DFT results

PBEsol run on Ge occupying a Cu site at the coincidence-site-lattice Σ5 (310)[001] symmetric tilt boundary in θ-CuAl2, one solute atom per 0.91 nm² (remark: not checked against measurements) finished: Rice-Wang change in work of separation per solute atom, solute at its most stable site on either fracture surface (negative if embrittling) = -1.26 eV
RPBE run on Ni segregated at the Σ3 (112)[1-10] symmetric tilt grain boundary in fcc Rh, one solute atom per 0.71 nm² (remark: only its sign in r2SCAN was checked against measurements) finished: Rice-Wang change in work of separation per solute atom, solute at its most stable site on either fracture surface (negative if embrittling) = -0.11 eV
r2SCAN run on Sn at the coincidence interface of Rh(111) with N-terminated TiN(111), one solute atom per 1.00 nm², matched at 16:13 surface cells, rotated by 13.9°, TiN strained by -0.4% and -0.4% (remark: this method missed its lab check; an idealized interface, with no sites tried inside the TiN; the host has moments that may be an artifact) finished: free-surface minus interface segregation energy per solute atom (Rice-Wang, negative = embrittling), with the solute on the Rh fracture surface = -1.25 eV, change in work of separation per unit area (solute on the Rh fracture surface) = -0.20 J m⁻²
r2SCAN run on Cu substituting for Ni at the coincidence interface of NiAl(110) with bcc Ta(110), one solute atom per 0.70 nm², matched at 2:3 surface cells, rotated by 0°, Ta strained by 0.1% and 0.1% (remark: this method missed its lab check; an idealized interface, with no sites tried inside the Ta; the conductor would break within itself first) finished: Rice-Wang change in work of separation per solute atom, solute on the NiAl fracture surface (negative if embrittling) = -0.29 eV, ΔW_sep/A, solute on the NiAl fracture surface = -0.07 J m⁻²